DFT results

Ir3Si (I4/mcm); rev-vdW-DF2; phonon cutoff frequency ν_max, excluding LO–TO splitting: 432 1/cm; ZPE: 0.034 eV/atom; S_vib at 298 K per mole of formula units: 130.0 J/(mol K)
AlB2-type hafnium diboride (P6/mmm); rev-vdW-DF2; phonon cutoff frequency ν_max, excluding LO–TO splitting: 816 1/cm; ZPE: 0.088 eV/atom; S_vib at 298 K per mole of formula units: 42.8 J/(mol K)
WC-type ruthenium carbide; rev-vdW-DF2 (remark: has imaginary modes); phonon cutoff frequency ν_max, excluding LO–TO splitting: 667 1/cm; ZPE: 0.061 eV/atom; S_vib at 298 K per mole of formula units: 42.6 J/(mol K)
MoOF4 (P21/c); rev-vdW-DF2 (remark: has imaginary modes); phonon cutoff frequency ν_max, excluding LO–TO splitting: 1042 1/cm; ZPE: 0.061 eV/atom; S_vib at 298 K per mole of formula units: 159.6 J/(mol K)
beta-titanium trichloride (P6_3/mcm); rev-vdW-DF2 (remark: has imaginary modes; open d shells are described poorly without a U); phonon cutoff frequency ν_max, excluding LO–TO splitting: 380 1/cm; ZPE: 0.034 eV/atom; S_vib at 298 K per mole of formula units: 134.5 J/(mol K)
Mo2N (I41/amd); rev-vdW-DF2 (remark: has imaginary modes); phonon cutoff frequency ν_max, excluding LO–TO splitting: 630 1/cm; ZPE: 0.053 eV/atom; S_vib at 298 K per mole of formula units: 77.6 J/(mol K)
tolbachite (copper(II) chloride); rev-vdW-DF2 (remark: open d shells are described poorly without a U); phonon cutoff frequency ν_max, excluding LO–TO splitting: 306 1/cm; ZPE: 0.030 eV/atom; S_vib at 298 K per mole of formula units: 109.8 J/(mol K)
orthorhombic nickel monosilicide (Pnma); rev-vdW-DF2; phonon cutoff frequency ν_max, excluding LO–TO splitting: 397 1/cm; ZPE: 0.047 eV/atom; S_vib at 298 K per mole of formula units: 47.3 J/(mol K)
ScCl (R-3m); rev-vdW-DF2 (remark: open d shells are described poorly without a U); phonon cutoff frequency ν_max, excluding LO–TO splitting: 341 1/cm; ZPE: 0.032 eV/atom; S_vib at 298 K per mole of formula units: 66.1 J/(mol K)
zeta-Fe2N-type ditungsten carbide; rev-vdW-DF2; phonon cutoff frequency ν_max, excluding LO–TO splitting: 736 1/cm; ZPE: 0.059 eV/atom; S_vib at 298 K per mole of formula units: 76.7 J/(mol K)
monoclinic Nb6C5 (C2/m); rev-vdW-DF2; phonon cutoff frequency ν_max, excluding LO–TO splitting: 691 1/cm; ZPE: 0.072 eV/atom; S_vib at 298 K per mole of formula units: 191.2 J/(mol K)
V4P3 (Cmcm); rev-vdW-DF2; phonon cutoff frequency ν_max, excluding LO–TO splitting: 485 1/cm; ZPE: 0.053 eV/atom; S_vib at 298 K per mole of formula units: 145.4 J/(mol K)
MoF3 (molybdenum trifluoride) (R-3c); rev-vdW-DF2 (remark: has imaginary modes; open d shells are described poorly without a U); phonon cutoff frequency ν_max, excluding LO–TO splitting: 587 1/cm; ZPE: 0.051 eV/atom; S_vib at 298 K per mole of formula units: 101.1 J/(mol K)
beta-silicon nitride (P6_3/m); rev-vdW-DF2 (remark: has imaginary modes); phonon cutoff frequency ν_max, excluding LO–TO splitting: 1031 1/cm; ZPE: 0.112 eV/atom; S_vib at 298 K per mole of formula units: 66.2 J/(mol K)
CuO (P42/mmc); rev-vdW-DF2 (remark: open d shells are described poorly without a U); phonon cutoff frequency ν_max, excluding LO–TO splitting: 596 1/cm; ZPE: 0.055 eV/atom; S_vib at 298 K per mole of formula units: 46.0 J/(mol K)
TiF2 (titanium difluoride) (Fm-3m); rev-vdW-DF2 (remark: open d shells are described poorly without a U); phonon cutoff frequency ν_max, excluding LO–TO splitting: 422 1/cm; ZPE: 0.051 eV/atom; S_vib at 298 K per mole of formula units: 63.3 J/(mol K)
Ta3Br7 (Cmce); rev-vdW-DF2; phonon cutoff frequency ν_max, excluding LO–TO splitting: 247 1/cm; ZPE: 0.025 eV/atom; S_vib at 298 K per mole of formula units: 392.0 J/(mol K)
Ti5Si4 (P4_12_12); rev-vdW-DF2; phonon cutoff frequency ν_max, excluding LO–TO splitting: 456 1/cm; ZPE: 0.051 eV/atom; S_vib at 298 K per mole of formula units: 195.0 J/(mol K)
Ta5B6 (Cmmm); rev-vdW-DF2; phonon cutoff frequency ν_max, excluding LO–TO splitting: 772 1/cm; ZPE: 0.073 eV/atom; S_vib at 298 K per mole of formula units: 198.5 J/(mol K)
fcc vanadium dihydride; rev-vdW-DF2; phonon cutoff frequency ν_max, excluding LO–TO splitting: 1451 1/cm; ZPE: 0.176 eV/atom; S_vib at 298 K per mole of formula units: 26.9 J/(mol K)
epsilon-TiH2 (I4/mmm); rev-vdW-DF2; phonon cutoff frequency ν_max, excluding LO–TO splitting: 1401 1/cm; ZPE: 0.169 eV/atom; S_vib at 298 K per mole of formula units: 26.7 J/(mol K)
tetragonal zirconium dihydride; rev-vdW-DF2; phonon cutoff frequency ν_max, excluding LO–TO splitting: 1322 1/cm; ZPE: 0.156 eV/atom; S_vib at 298 K per mole of formula units: 34.1 J/(mol K)
Ti7P4 (C2/m); rev-vdW-DF2; phonon cutoff frequency ν_max, excluding LO–TO splitting: 460 1/cm; ZPE: 0.049 eV/atom; S_vib at 298 K per mole of formula units: 242.8 J/(mol K)
VF4 (vanadium tetrafluoride) (P2_1/c); rev-vdW-DF2 (remark: has imaginary modes; open d shells are described poorly without a U); phonon cutoff frequency ν_max, excluding LO–TO splitting: 816 1/cm; ZPE: 0.058 eV/atom; S_vib at 298 K per mole of formula units: 119.3 J/(mol K)